OH-terminated amorphous SiO2 (4.1 OH nm⁻²), Cl atom (bonded to Si; accepting an H bond from O; one of 2 alike) of intact adsorbed SiCl2, surface coverage 0.69 nm⁻² by PBEsol ΔSCF on r2SCAN+rVV10 geometries (remark: not checked against measurements; one small patch, and a learned potential made the glass; the surface is metastable, as it has a lower form; at best metastable, as a reacted form is lower) → Cl 2p3/2 XPS chemical shift referenced to the Cl atom bonded to Si in the free SiCl2 molecule -1.30 eV
OH-terminated amorphous Al2O3 (7.2 OH nm⁻²), Cl atom (bonded to Sn; Cl-Sn 2.39 Å; one of 2 alike) of intact adsorbed SnCl4, surface coverage 0.90 nm⁻² by PBEsol ΔSCF on r2SCAN+rVV10 geometries (remark: not checked against measurements; one small patch, and a learned potential made the glass; the surface is metastable, as it has a lower form) → Cl 2p3/2 XPS chemical shift referenced to the Cl atom bonded to Sn in the free SnCl4 molecule -2.41 eV